Compound	Space group	measured	Theory	ΔHf [eV/atom]
Ni2Si (dinickel silicide)	Pnma, orthorhombic	formation enthalpy = -33.6 kcal/mol (δ, orthorhombic)	GGA-PBEsol	-0.6
thortveitite-type manganese pyrophosphate	-	-	r²SCANh	-2.4